Simulation summary

r2SCAN meta-GGA run on (0001) V₂Ca₂BaO₈ surface (space group R3̄), outermost layer Ca, subsurface 3 O, from the bulk band edges finished: electron affinity = 1.64 eV
r2SCAN+rVV10 with HSE06 band edges run on Sb₂Se₃ (space group C2/m), native Se interstitial (Seᵢ), in the growth limit that most favours this defect finished: formation energy with Fermi level in mid gap = 1.11 eV
DD-RSH-CAM run on scheelite-type TcKO₄, interstitial H atom (Hᵢ) finished: transition level above valence band (+1/0) = 4.29 eV, transition level below conduction band (+1/0) = 2.83 eV
r2SCAN+rVV10 with HSE06 band edges run on MoWS₄ (space group Cmm2), antisite S on the Mo sublattice (S_Mo), in the growth limit that most favours this defect finished: formation energy with Fermi level in mid gap = 3.09 eV
HSE06 hybrid DFT run on α-quartz SiO2 (space group P3221), As on Si's site next to B on Si's site finished: transition level above valence band (+1/0) = 0.72 eV, transition level below conduction band (+1/0) = 7.06 eV
r2SCAN+U run on (110) VSiO₃ surface (space group C2/c), outermost layer O, subsurface V finished: moment within spheres of topmost atoms (V) = 2.03 μB
r2SCAN with HSE06 band edges run on Li₃P₇ (space group P2₁2₁2₁), interstitial H atom (Hᵢ), in the growth limit that most favours this defect (remark: further charges may be stable) finished: formation energy with Fermi level at valence band top (charge +1) = 0.21 eV, formation energy with Fermi level at valence band top (charge -1) = 2.93 eV
r2SCAN meta-GGA run on Ti6C2O (space group P42/mnm), dilute Sc solute on Ti's site (remark: with a chemical potential of -0.11 eV for the replaced atom) finished: heat of solution from its element = 0.39 eV